Computed values

optB88-vdW//rev-vdW-DF2 predicts that cyclo[CCCHCHCHCH](ads) on Ir(111) (remark: the same calculation in rev-vdW-DF2 missed its lab check) has a formation energy w.r.t. CH4(g) + H2(g) of 5.89 eV. HISS gives an interstitial O2 molecule in amorphous In-Ga-Zn oxide (In:Ga:Zn = 2:1:3) (at a site beside a void where it rests at charge 0 as a triplet O2 molecule, with O bonded to Zn at 2.39 Å, and O bonded to Zn at 2.20 Å, Zn at 2.35 Å, Fermi level at the conduction band minimum, against O2 gas) (remark: a learned potential made the glass; not checked against measurements, and a related check on crystals missed; without dispersion; one site in one model) an energy of formation for charge state 0 of 1.56 eV, an energy of formation for charge state -1 of 0.38 eV and an energy of formation for charge state -2 of -0.95 eV. optB88-vdW//rev-vdW-DF2 predicts that Sc(cyclo[C(CH2)CHCHCHCH])(MeCp)2 adsorbed on Al/Sc-terminated Al3Sc(111) (remark: the same calculation in rev-vdW-DF2 missed its lab check; a bond is so stretched that an adsorbate may be little more than its pieces) has a formation energy referenced to solid Sc and gas-phase CH4 and H2 of 14.43 eV. HSE06 gives Cl_O in amorphous In-Ga oxide (In:Ga = 3:1) (averaged over sites, Fermi level at EC, chemical potentials from ½Cl2 and ½O2) (remark: a learned potential made the glass; not checked against measurements; the sites that gave a value needn't be typical; some sites trap no further electrons; some of its traps are shallow in r2SCAN, and may ionise in a larger cell) an energy of formation for charge state -1 of 3.79 eV. r2SCAN+rVV10//rev-vdW-DF2 predicts that cyclo[CH2CH2CHCHCH] on Si-terminated IrSi(011) (axes b < a < c) (remark: the same calculation in rev-vdW-DF2 missed its lab check) has a formation energy w.r.t. CH4(g) + H2(g) of 4.00 eV. DD-PBE0 gives interstitial oxygen in amorphous indium gallium zinc oxide (In:Ga:Zn = 1:1:4) (at a site where it rests at charge 0 as a peroxide ion, with O bonded to Zn at 2.00 Å, In at 2.23 Å, and O bonded to Zn at 1.97 Å, Zn at 1.98 Å, Fermi level at the conduction band minimum, against ½O2) (remark: a learned potential made the glass; not checked against measurements, and a related check on crystals missed; a single hole may be bound too weakly; one site in one model; includes a lasting rearrangement of the glass; a lower form of another sort isn't counted) an energy of formation for charge state -1 of -0.36 eV. r2SCAN+rVV10//rev-vdW-DF2 gives RuO3(OH) adsorbed on the Ru(10-11) surface (remark: the same calculation in rev-vdW-DF2 missed its lab check; a bond is so stretched that an adsorbate may be little more than its pieces) a formation energy referenced to solid Ru and gas-phase H2O and H2 of -0.44 eV. HSE06 gives an O vacancy near the interface of amorphous HfO2 on amorphous In2O3 (1.3 Å into the amorphous In2O3 from interface 1, at a site bonded to 1 Hf + 3 In, Fermi level at the VBM of amorphous In2O3, against O2 molecules) (remark: one site in one model; a nearby site is lower; a lower state of another sort isn't counted; a lower structure may be missing; not checked against measurements) a formation energy for a defect charge of +2 of -2.66 eV. HSE06 (relaxed in HSE06) predicts that N_O in a-InGaZnO4 (cooling rate 270 K/ps) (O site with d(O–Ga) = 1.84 Å, d(O–Zn) = 2.05, 2.18 Å and d(O–In) = 2.14 Å in the defect-free cell, εF at CBM, μ = ½E(N2) and ½E(O2)) (remark: a learned potential made the glass; not checked against measurements, and a related check on crystals missed; one site in one model) has an energy of formation for charge state +1 of 6.29 eV, an energy of formation for charge state 0 of 4.92 eV and an energy of formation for charge state -1 of 3.76 eV. DD-PBE0 gives Cl_O in amorphous In-Ga-Zn-O (In:Ga:Zn = 3:2:1) (averaged over sites, Fermi level at EC, chemical potentials from ½Cl2 and ½O2) (remark: a learned potential made the glass; not checked against measurements; some of its traps are shallow in r2SCAN, and may ionise in a larger cell) an energy of formation for charge state -1 of 3.28 eV. r2SCAN gives Cl on O's site in amorphous In-Ga-Zn oxide (In:Ga:Zn = 3:1:1) (at an O site originally bonded to In at 2.06 Å, In at 2.06 Å, In at 2.17 Å, Fermi level at the conduction band minimum, against ½Cl2 and ½O2) (remark: a learned potential made the glass; not checked against measurements; one site in one model) an energy of formation for charge state +1 of 0.80 eV. RPBE//rev-vdW-DF2 gives Al(C2H5)3I adsorbate on the aluminum-terminated (001) face of θ-CuAl2 (remark: the same calculation in rev-vdW-DF2 missed its lab check) a formation energy taking Al(s), CH4(g), HI(g) and H2(g) as the reference states of 3.52 eV. HSE06 predicts that oxygen vacancy in amorphous In–Zn–O (In:Zn = 5:1) (average over 3 sites with 3 In + 1 Zn around the O site, EF at the CBM, relative to ½O2) (remark: a learned potential made the glass; not checked against measurements; some of its traps are shallow in r2SCAN, and may ionise in a larger cell) has an energy of formation for charge state 0 of 3.50 eV. r2SCAN gives N_O in amorphous In-Ga-Zn-O (In:Ga:Zn = 2:1:1) (oxygen position formerly bound to gallium (1.87 Å) and indium (2.10, 2.25 Å), electron chemical potential at the CBM, atomic references ½N2 and ½O2) (remark: a learned potential made the glass; not checked against measurements, and a related check on crystals missed; one site in one model) an energy of formation for charge state +1 of 4.96 eV and an energy of formation for charge state -1 of 4.03 eV. HSE06 predicts that a-Al2O3/a-InGa3Zn2O8 interface with a nearby oxygen vacancy (z = 2.4 Å into a-InGa3Zn2O8 (z = 0 at interface 1), bonding neighbors: 2 Ga, 2 Zn, EF = 0 at the a-InGa3Zn2O8 VBM, O2 molecules as chemical potential reference) (remark: one site in one model; includes a wider rearrangement of the stack; not converged with the cell's size; not checked against measurements) has a formation energy for a defect charge of +1 of 1.36 eV and a formation energy for a defect charge of 0 of 3.72 eV. DD-PBE0 gives oxygen interstitial defect in a-Ga-Zn-O, Ga/Zn = 1/1 (EF = E_CBM, μ_O = ½E(O2), peroxide site, bond lengths at q = 0: O(1)–Ga 1.88 Å, O(1)–Zn 1.99 Å, O(2)–Zn 1.98 and 1.98 Å) (remark: a learned potential made the glass; not checked against measurements, and a related check on crystals missed; a single hole may be bound too weakly; one site in one model) an energy of formation for charge state -1 of -0.19 eV. rev-vdW-DF2 predicts that Ta(HF)(NH)F on N-terminated ε-TaN(10-11) (remark: this method missed its lab check) has a formation energy taking Ta(s), HF(g), NH3(g) and H2(g) as the reference states of -3.75 eV. HISS gives Cl_O in amorphous In-Ga-Zn-O (In:Ga:Zn = 2:2:1) (O site with d(O–Ga) = 1.93 Å, d(O–In) = 2.09, 2.15 Å and d(O–Zn) = 2.15 Å in the defect-free cell, εF at CBM, μ = ½E(Cl2) and ½E(O2)) (remark: a learned potential made the glass; not checked against measurements; one site in one model; includes a lasting rearrangement of the glass) an energy of formation for charge state -1 of 3.27 eV. HSE06 (relaxed in HSE06) predicts that an interstitial N2 molecule in 1:4:1 amorphous In-Ga-Zn oxide (ratio In:Ga:Zn) (void-adjacent site where it sits as molecular N2 in charge state 0, neither N bonded to a metal, EF at the CBM, relative to N2 gas) (remark: a learned potential made the glass; not checked against measurements; without dispersion; one site in one model) has an energy of formation for charge state 0 of 1.08 eV. r2SCAN predicts that an O vacancy near the interface of HfO2 on Si(001) (6.5 Å into the amorphous HfO2 from interface 1, the upper (001) face of Si against HfO2, at a site bonded to 3 Hf, Fermi level at the VBM of Si, against O2 molecules) (remark: one site in one model; not checked against measurements) has a formation energy for a defect charge of +1 of 5.05 eV and a formation energy for a defect charge of 0 of 6.19 eV. rev-vdW-DF2 gives Al(N(CH3)2)3Br on the Al termination of Al3Ti(110) (remark: this method missed its lab check) a formation energy w.r.t. Al(s) + HBr(g) + CH4(g) + NH3(g) + H2(g) of 1.04 eV. r2SCAN predicts that fluorine interstitial defect in a-In-Ga-O, In/Ga = 2/1 (fluoride site at q = -1, bond lengths F–Ga 2.05 Å, F–In 2.17 and 2.59 Å, Fermi level at the CBM, relative to ½F2) (remark: a learned potential made the glass; not checked against measurements; one site in one model) has an energy of formation for charge state -1 of -2.69 eV. optB88-vdW//rev-vdW-DF2 predicts that SiH2I adsorbed on Si-terminated PtSi(011) (axes b < a < c) precovered with 6.3 Cl per nm² (A = 1.58 nm²) (remark: the same calculation in rev-vdW-DF2 missed its lab check on clean surfaces) has a formation energy w.r.t. SiH4(g) + HI(g) + H2(g) of -0.93 eV and an adsorption energy difference from the bare surface (positive if weaker) of 0.89 eV. rev-vdW-DF2 predicts that CH2OH adsorbed on Mo(110) precovered with 10.7 F per nm² (1.12 nm² cell) (remark: this method missed its lab check on clean surfaces; the layer rearranges into a higher form than its reference, and a lower one may exist; the layer has a lower arrangement that the search missed) has a formation energy w.r.t. CH4(g) + H2O(g) + H2(g) of 0.71 eV and an adsorption energy difference from the bare surface (positive if weaker) of 0.23 eV.